Computed values

AlAs (F-43m), As on Al's site at the Al core of the 30° Shockley partial, Burgers vector 1/6⟨112⟩, line along ⟨110⟩, glide plane (111), core structure: glide set, with its core atoms paired along the line, one defect per 16.1 Å of line / r²SCAN / shortest bond length of As at the dislocation core in the +2 charge state 2.44 angstrom / Löwdin atomic charge of As at the dislocation core (defect charge state +2) 0.19 e / distance r from the core center, most stable site, charge state +2 0.6 angstrom / excess Voronoi volume, in the undecorated dislocation core, of the lowest-energy site for defect charge +2 0.9 %